Calculated properties

With rVV10, we obtain for a neutral In-on-Ga antisite (site 1 of 3) in In3Ga3Se5Te (P3m1) (48-atom cell, from the pure elements) an energy of formation of 0.27 eV.

Calculations on V_Cu (q = 0) in Pt5Cu (P4/mmm) (24-atom cell, Pt-rich growth conditions) with DFT-PBEsol yield an energy of formation of 1.38 eV.